Calculated properties

* ordered MgSe0.5Te0.5 (space group R-3m), -2.4% biaxial strain in the (0001) plane: r2SCAN volume 22 Å³ per atom
* CaHfSe3 (space group P-1): HSE06 lowest zone-center optical phonon frequency (negative if imaginary) 20.97 cm-1